First-principles data

PET-MAD-S 1.6 (machine-learned potential) gives orthorhombic CuIr$_3$ in No. 65 a modulus of rigidity (Hill average) of 132.7 GPa, an isotropic Young's modulus in the Voigt–Reuss–Hill (VRH) scheme of 336.6 GPa, a ν$_{VRH}$ of 0.269, an isotropic aggregate V$_P$ of 4.657 km s⁻¹, an aggregate shear-wave velocity V$_S$ of 2.620 km s⁻¹ and a Θ$_D$ (elastic) of 362.3 K.